We ran r2SCAN on ThNF in R-3m and found that its vibrational Helmholtz free energy at 50 K is 52 meV per atom, its vibrational Helmholtz free energy at 100 K is 50 meV per atom, its vibrational Helmholtz free energy at 200 K is 38 meV per atom, its vibrational Helmholtz free energy at 298 K is 17 meV per atom, its vibrational Helmholtz free energy at 600 K is -86 meV per atom and its vibrational Helmholtz free energy at 1000 K is -279 meV per atom.
We ran r2SCAN+rVV10 on SeO₂ in P4₂/mbc and found that its vibrational Helmholtz free energy at 50 K is 68 meV per atom, its vibrational Helmholtz free energy at 100 K is 65 meV per atom, its vibrational Helmholtz free energy at 200 K is 54 meV per atom, its vibrational Helmholtz free energy at 298 K is 34 meV per atom, its vibrational Helmholtz free energy at 600 K is -60 meV per atom and its vibrational Helmholtz free energy at 1000 K is -241 meV per atom.
When PbPo in Fm-3m is calculated with r2SCAN+rVV10, the vibrational Helmholtz free energy at 50 K is 7 meV per atom, the vibrational Helmholtz free energy at 100 K is -6 meV per atom, the vibrational Helmholtz free energy at 200 K is -49 meV per atom, the vibrational Helmholtz free energy at 298 K is -105 meV per atom, the vibrational Helmholtz free energy at 600 K is -320 meV per atom and the vibrational Helmholtz free energy at 1000 K is -665 meV per atom.
When NaNbSeS in P6₃mc is calculated with r2SCAN, the vibrational Helmholtz free energy at 50 K is 39 meV per atom, the vibrational Helmholtz free energy at 100 K is 37 meV per atom, the vibrational Helmholtz free energy at 200 K is 23 meV per atom, the vibrational Helmholtz free energy at 298 K is -1 meV per atom, the vibrational Helmholtz free energy at 600 K is -115 meV per atom and the vibrational Helmholtz free energy at 1000 K is -326 meV per atom.